PBE0-D3(BJ) gives the gas-phase reaction MoPhCl5 → MoCl5 + Ph an interatomic distance from molybdenum to the carbon atom of the leaving ligand in the reactant of 2.113 Å, a total Wiberg-Mayer bond order to the leaving ligand of 0.85, a relaxed force constant of the dissociating bond of 126 N/m, a total Bader charge of the departing ligand in the reactant complex of -0.06 e and an electronic dissociation energy to frozen fragments of 185 kJ mol⁻¹.
PBE0-D3(BJ) predicts that the gas-phase reaction Mo(cod)(CO)4 → Mo(cod)(CO)3 + CO (cod: 1,5-cyclooctadiene) has an interatomic distance from molybdenum to the carbon atom of the leaving ligand in the reactant of 2.032 Å, a total Wiberg-Mayer bond order to the leaving ligand of 0.80, a relaxed force constant of the dissociating bond of 221 N/m, a total Bader charge of the departing ligand in the reactant complex of -0.26 e and an electronic dissociation energy to frozen fragments of 191 kJ mol⁻¹.
PBE0-D3(BJ) predicts that the gas-phase reaction MoO2Cl2(CO) → MoO2Cl2 + CO (remark: a ligand is only loosely held) has an interatomic distance from molybdenum to the carbon atom of the leaving ligand in the reactant of 3.073 Å, a total Wiberg-Mayer bond order to the leaving ligand of 0.07, a total Bader charge of the departing ligand in the reactant complex of 0.01 e and an electronic dissociation energy to frozen fragments of 16 kJ mol⁻¹.
PBE0-D3(BJ) predicts that the gas-phase reaction Mo(CO)5(OH2) → Mo(CO)4(OH2) + CO has an interatomic distance from molybdenum to the carbon atom of the leaving ligand in the reactant of 2.048 Å, a total Wiberg-Mayer bond order to the leaving ligand of 0.81, a relaxed force constant of the dissociating bond of 192 N/m, a total Bader charge of the departing ligand in the reactant complex of -0.24 e and an electronic dissociation energy to frozen fragments of 182 kJ mol⁻¹.
PBE0-D3(BJ) gives the gas-phase reaction Mo(CO)5(PH3) → Mo(CO)4(PH3) + CO an interatomic distance from molybdenum to the carbon atom of the leaving ligand in the reactant of 2.042 Å, a total Wiberg-Mayer bond order to the leaving ligand of 0.82, a relaxed force constant of the dissociating bond of 211 N/m, a total Bader charge of the departing ligand in the reactant complex of -0.26 e and an electronic dissociation energy to frozen fragments of 196 kJ mol⁻¹.
PBE0-D3(BJ) gives the gas-phase reaction Mo(C6H6)(CO)3 → Mo(C6H6)(CO)2 + CO an interatomic distance from molybdenum to the carbon atom of the leaving ligand in the reactant of 1.970 Å, a total Wiberg-Mayer bond order to the leaving ligand of 1.09, a relaxed force constant of the dissociating bond of 279 N/m, a total Bader charge of the departing ligand in the reactant complex of -0.34 e and an electronic dissociation energy to frozen fragments of 257 kJ mol⁻¹.
PBE0-D3(BJ) predicts that the gas-phase reaction MoCpMe(CO)3 → MoCpMe(CO)2 + CO has an interatomic distance from molybdenum to the carbon atom of the leaving ligand in the reactant of 1.973 Å, a total Wiberg-Mayer bond order to the leaving ligand of 1.03, a relaxed force constant of the dissociating bond of 289 N/m, a total Bader charge of the departing ligand in the reactant complex of -0.28 e and an electronic dissociation energy to frozen fragments of 254 kJ mol⁻¹.